First-principles data

At the rev-vdW-DF2 level, CH3OH* → CH2OH* + H* on Mo(110), 1.1 C6H5CH3 per nm² precoverage (1.75 nm² cell) (remark: this method missed its lab check on clean surfaces' barriers; any barrier to entering the layer is left out) shows an E_TS relative to the gas-phase reactant of -0.07 eV.